Calculated properties

| Formula | System | Functional | Remark | E$_{TS}$ − E$_{gas}$ for permeation (TS: highest point of the easiest path through the glass, gas: free-gas reference state) [eV] | Diffusion barrier (highest point on the lowest-barrier path through the glass, relative to the lowest-energy site) [eV] |
|---|---|---|---|---|---|
| low-density a-SiO$_2$ | one H2O molecule, at the bottleneck of one simulation cell, centered 3.12 Å from the nearest atom of the unperturbed glass, shortest guest–host contact H···O 2.25 Å | rev-vdW-DF2 on r2SCAN+rVV10 geometries | not checked against measurements; the glass is a bond-switching model; a lower path may be missing | -0.24 | 0.22 |